DFT results

[r2SCAN meta-GGA] sapphire (Al2O3), Ge–vacancy defect pair (GeAl–VO), total magnetization (μB): 1 for q = 0, 0 for q = -1 (remark: such energies were too low in their lab check): vertical optical emission energy, conduction band to defect, charge 0 before capture = 0.62 eV, vertical optical transition energy for electron ionization at q = -1 = 3.12 eV, vertical emission energy for radiative hole capture at charge state -1 = 4.03 eV, Franck-Condon photoionization energy for hole release from charge 0 = 6.53 eV